Crystal	Symmetry	System	Theory	Remark	Density of states within about 0.4 eV of the Fermi level [states/eV per atom]
PdAu intermetallic	R-3m, No. 166	neutral V_Au defect, 32 atoms per supercell	DFT (PBE)	doubtful	0.729
Ag2Tl2AsCl	Pmn21, No. 31	-	DFT (PBE)	-	0.130